Task: estimate the r²SCAN+rVV10 result for LiAlC (No. 216).
Answer: net magnetic moment μ 0.00 μ_B/atom

Q: What does r2SCAN give for MnCo3Si6 (Immm)?
A: The net magnetic moment μ is 0.00 μ_B/atom.

Q: What does HSE06 give for HfPtGe (No. 186)?
A: The theoretical E<sub>gap</sub> is 0.73 eV.

Q: What does r2SCAN give for the (121) face of Y<sub>4</sub>NiTe<sub>3</sub> (No. 13) (remark: on (121), N next to Y, H to Ni and Y)?
A: The dissociation barrier of adsorbed NH<sub>3</sub> (r2SCAN) is 0.69 eV, the r2SCAN saddle-point energy for NH<sub>3</sub> dissociation is -0.41 eV and the r²SCAN co-adsorption energy of adjacent NH<sub>3</sub> fragments is -1.71 eV.

Q: What does r2SCAN give for the (001) face of Nb<sub>3</sub>Cd (No. 129)?
A: The E<sub>surf</sub> is 0.79 J m-2.

Q: What does r²SCAN+rVV10 give for NaGe<sub>30</sub>MoTe<sub>8</sub>Se<sub>24</sub> (No. 160) (remark: the magnetic order is undecided)?
A: The largest local moment is 2.12 μ_B, the J<sub>s</sub> is 0.02 T and the FM stabilisation energy against the most favourable competing order is 1 meV per magnetic atom.

Task: estimate the r²SCAN+rVV10 result for the (221) face of Ba<sub>4</sub>TiBi<sub>4</sub> (No. 114) (remark: perhaps lowered by a distortion).
Answer: E<sub>surf</sub> 0.53 J m-2

Task: estimate the r2SCAN result for Hf<sub>2</sub>Co<sub>17</sub> (No. 166).
Answer: largest local moment 1.92 μ_B, J<sub>s</sub> 1.42 T, absolute DOS spin polarization at E<sub>F</sub> 49 % and FM stabilisation energy against the most favourable competing order 98 meV per magnetic atom

Task: estimate the r2SCAN result for a neutral sulfur-site vacancy (V<sub>S</sub>) in Ca<sub>27</sub>Po<sub>2</sub>S<sub>25</sub> (No. 71).
Answer: change in net magnetic moment per vacancy 0.00 μ_B

Task: estimate the HSE06 result for As<sub>2</sub>O<sub>5</sub> (No. 15).
Answer: theoretical min. direct gap 4.07 eV

Q: What does the study of a defect (r²SCAN+rVV10, against HSE06's band edges) give for phosphorus substituting for sulfur (P<sub>S</sub>) in MgBe<sub>2</sub>S<sub>3</sub> (No. 36)?
A: The defect formation energy at mid-gap under the most favorable growth conditions is 0.79 eV.

Task: estimate the HSE06 result for AlSb<sub>2</sub> (No. 36).
Answer: theoretical E<sub>gap</sub> 0.95 eV

Q: What does r2SCAN give for BeGaAl<sub>2</sub>GeN<sub>5</sub> (No. 36)?
A: The bulk modulus B<sub>0</sub> is 203 GPa.

Q: What does HSE06 give for Li3Ti5Ir3Pt2Sn5 (I-4m2)?
A: The theoretical min. direct gap is 1.82 eV and the theoretical band gap including spin-orbit coupling is 1.42 eV.

Task: estimate the the study of adsorption in HSE06 (starting from r²SCAN's structures) result for the (010) surface of ZnSiSe (Pmn21).
Answer: DFT-HSE06 adsorption energy of atomic oxygen 2.55 eV, DFT-HSE06 adsorption energy of atomic sulfur 0.85 eV and ΔΔE_ads(O − S) from HSE06 hybrid DFT 1.70 eV

Task: estimate the r2SCAN result for Fe<sub>2</sub>Pt (No. 139).
Answer: G 38 GPa and E-modulus 107 GPa

Q: What does PBEsol give for LaRe<sub>4</sub>Ge<sub>2</sub> (No. 58)?
A: The net magnetic moment μ is 0.00 μ_B/atom.

Task: estimate the r2SCAN result for VMnP (No. 62).
Answer: bulk modulus B<sub>0</sub> 180 GPa

Q: What does r2SCAN give for Hf<sub>4</sub>In<sub>2</sub>C<sub>3</sub> (No. 164)?
A: The calculated density is 11.19 g/cm^3, the energy above the convex hull of competing phases is 44 meV/atom, the cohesive energy (E<sub>coh</sub>) is 6.72 eV/atom and the Fermi-level density of states is 0.34 per eV per atom.

Task: estimate the r²SCAN+rVV10 result for Na<sub>4</sub>RuH<sub>6</sub> (No. 128).
Answer: V/N 13.0 Å³/atom

Task: estimate the r2SCAN result for SrSi<sub>2</sub>S<sub>5</sub> (No. 122).
Answer: V/N 23.8 Å³/atom

Task: estimate the HSE06 result for Li2MgO2 (P-3m1).
Answer: theoretical min. direct gap 6.88 eV

Task: estimate the r2SCAN result for MgZr<sub>3</sub>N<sub>4</sub> (No. 221).
Answer: formation enthalpy -1.81 eV/atom

Task: estimate the r2SCAN result for Au<sub>2</sub>Ti<sub>4</sub>N<sub>3</sub> (No. 164).
Answer: G 85 GPa and E-modulus 224 GPa